DFT results

CrNbS4 (Cmmm) by PBEsol → density of states N(E) averaged over approximately EF ± 0.2 eV 0.508 states/eV per atom, electron spin polarization in an energy window around EF 23.85 %, largest atomic spin magnetic moment 2.234 Bohr magnetons
Fe2CoNiB4 (Pm), -1.5% biaxial strain in the (100) plane, other dimensions held by PBE → density of states N(E) averaged over approximately EF ± 0.2 eV 0.436 states/eV per atom, electron spin polarization in an energy window around EF -56.69 %, largest atomic spin magnetic moment 0.819 Bohr magnetons